{"compound": "PtS-type PtO", "method": "r²SCAN", "C33 [GPa]": 365.1, "C44 [GPa]": 39.71, "ω_max(Γ) of the simulation cell [cm⁻¹]": 640.3, "Poisson's ratio (Voigt–Reuss–Hill average)": 0.404, "aggregate compressional wave velocity VP [km s⁻¹]": 4.470, "transverse elastic wave velocity in the polycrystal [km s⁻¹]": 1.796}